Computed values

Calculations on LaRu2GeN (Cmcm) with r²SCAN yield an elastic constant (C44) of 62.2 GPa, an elastic constant (C55) of 92.8 GPa and an elastic constant (C66) of 67.1 GPa.